DFT results

tetragonal SrCrO4 (space group I41/a) by PBEsol -> bulk modulus K 76 GPa
Cu3ScIn2O6 (space group C2/m) by optPBE-vdW -> bulk modulus K 122 GPa
trigonal La2Ir6Zn (space group P-3m1) by PBEsol -> average DOS within approximately ±0.4 eV of the Fermi level 0.895 states/eV per atom
orthorhombic Y3GaS6 (space group Cmc21), Zn_Ga, substituted fraction x = 1/4 by PBEsol -> ΔE_sub 1.24 eV
monoclinic MnNi4Ge(100) (space group C2/m), 11.2 Å slab by r2SCAN -> γ_surf 2.24 J/m^2
BaSrSnGeN4 (space group I-4) by HSE06 -> mean atomic volume 16.4 Å3/atom
cubic ScTiCo2(110) (space group Fm-3m), 4.3 Å slab by optPBE-vdW -> magnetization M 0.00 Bohr magnetons per atom
rhombohedral BaCa2Mg2In2 (space group R-3m), Ge_In, substituted fraction x = 1/8 by MS0 (remark: doubtful: it includes the strain energy of another functional's geometry) -> ΔE_sub -0.25 eV
triclinic Ba2MnAs2O8 (space group P-1), V_O⁰ (site 2 of 4), periodic cell with 26 atoms by TASK -> total magnetization of the cell 10 μ_B, largest atomic spin magnetic moment 4.617 μ_B
tetragonal LaAu2GaSn(100) (space group P4/nmm), 9.1 Å slab by r2SCAN -> average DOS within approximately ±0.2 eV of the Fermi level 0.572 states/eV per atom
tetragonal NbMo(100) (space group P4/nmm), 4.5 Å slab by HSE06 (remark: doubtful: it includes the strain energy of another functional's geometry) -> γ_surf 2.78 J/m^2
orthorhombic Ca2SnO4 (space group Pbam), Zr_Ca, substituted fraction x = 1/8 by r2SCAN+D3(BJ)-ATM -> ΔE_sub 1.41 eV
TiMn2Ga5 (space group I4/mmm) by PBEsol (remark: without LO-TO splitting) -> highest phonon wavenumber at q = 0 (without LO–TO splitting) 276 1/cm
CaPdF4 (space group I4/mcm), Sc substituting for Ca, 1 in 4 by vdW-DF-C09 (remark: doubtful: it includes the strain energy of another functional's geometry) -> ΔE_sub -0.50 eV
tetragonal K2GeCl6 (space group I4/m), V_K⁰, periodic cell with 36 atoms by optPBE-vdW (remark: doubtful: the moment doesn't fit the electron count, so bands are partly filled on this k-mesh) -> total magnetization of the cell 0.586 μ_B, largest atomic spin magnetic moment 0.026 μ_B
monoclinic Sn2Si3 (space group Cm), H_i⁰, periodic cell with 30 atoms by PBEsol -> average DOS within approximately ±0.4 eV of the Fermi level 0.139 states/eV per atom